First-principles data

HfTa₂Mn₃ in P4/mmm by MACE-MPA-0 (machine-learned potential) => bulk modulus 223 GPa